First-principles data

r2SCAN gives KNaCo4Se4 (C2/m) (remark: doubtful: it includes the strain energy of another functional's geometry) a heat of formation of -0.51 eV/atom.